r2SCAN gives monoclinic Al₅Ni in C2/m, monoclinic (+1.5% (001) biaxial strain) a cell volume per atom of 14.7 Å³ per atom.